DFT results

When an O atom (of a hydroxyl; neighbours Zn at 1.97 Å (which has 4 O), In at 2.11 Å (6 O); H at 0.984 Å; 0.98 Å from the defect) at interstitial H (charge +1; as a hydroxyl; nearest metals Zn at 2.5 Å, In at 2.7 Å, Zn at 2.8 Å, Ga at 3.0 Å and Zn at 3.0 Å) in amorphous In-Ga-Zn oxide (In:Ga:Zn = 1:3:2) (1 eV broadening, energy scale calibrated to ZnO's measured peak) is calculated with r²SCAN with a full core hole (remark: not checked against measurements; a learned potential made the glass), the peak cross-section of the O K-edge absorption (the only peak) is 1.65 Mb.
We ran HSE06 (relaxed in HSE06) on interstitial F in amorphous In-Zn oxide (In:Zn = 1:2) (at a site where it rests at charge -1 as a fluoride ion, with F bonded to Zn at 2.03 Å, In at 2.33 Å, In at 2.36 Å, Fermi level at the conduction band minimum, against ½F2) (remark: a learned potential made the glass; not checked against measurements; one site in one model) and found that its formation energy (charge -1) is -2.83 eV.